DFT results

When hexagonal TaHf5 (space group No. 189) is calculated with PBE, the density of states within about 0.2 eV of the Fermi level is 1.158 states/eV per atom. We ran PBEsol on monoclinic Re2N3F3 (space group No. 5) (uniaxial [001] strain of +1.5%, laterally clamped) (remark: doubtful) and found that its density of states within about 0.2 eV of the Fermi level is 0.120 states/eV per atom. We ran r2SCAN on tetragonal TaCrN2 (space group No. 123) and found that its density of states within about 0.2 eV of the Fermi level is 0.408 states/eV per atom, its spin polarisation near the Fermi level is 22.62 % and its largest spin moment on one atom is 3.055 μB. When orthorhombic TiNbGe4 (space group No. 38) is calculated with r2SCAN, the density of states within about 0.2 eV of the Fermi level is 0.522 states/eV per atom. When Li4Au2PbSn (space group R3m) is calculated with revPBE, the density of states within about 0.2 eV of the Fermi level is 0.264 states/eV per atom. We ran PW91 on CuZr (space group Pm-3m) and found that its density of states within about 0.2 eV of the Fermi level is 1.315 states/eV per atom and its mean Fermi velocity is 3.071 10⁵ m/s. We ran LDA on TiCu (space group P4/nmm) (-4.5% biaxial strain in the (001) plane, other dimensions held) and found that its density of states within about 0.2 eV of the Fermi level is 0.524 states/eV per atom, its mean Fermi velocity is 4.504 10⁵ m/s, its energy relative to the unstrained cell is 65.25 meV/atom and its mean in-plane stress, positive in tension is -18.95 GPa. When hexagonal CaPd5 (space group No. 191) ((0001)-plane biaxial strain: +0.8%) is calculated with PBE, the density of states within about 0.2 eV of the Fermi level is 0.944 states/eV per atom, the energy relative to the unstrained cell is 1.386 meV/atom and the mean in-plane stress, positive in tension is 1.469 GPa. When monoclinic TaPt2Se6 (space group No. 12) is calculated with r2SCAN+rVV10, the density of states within about 0.2 eV of the Fermi level is 0.456 states/eV per atom. When orthorhombic RuNiCu2Al4 (space group No. 47) is calculated with LDA (VWN), the density of states within about 0.2 eV of the Fermi level is 0.353 states/eV per atom. We ran PBEsol on cubic Ac2ZnSn (space group No. 225) ((001)-plane biaxial strain: -0.5%) and found that its density of states within about 0.2 eV of the Fermi level is 0.874 states/eV per atom, its mean Fermi velocity is 3.716 10⁵ m/s, its energy relative to the unstrained cell is 0.206 meV/atom and its mean in-plane stress, positive in tension is -0.216 GPa. When trigonal PbSi2CGe2 (space group No. 156) is calculated with rVV10, the density of states within about 0.2 eV of the Fermi level is 0.260 states/eV per atom.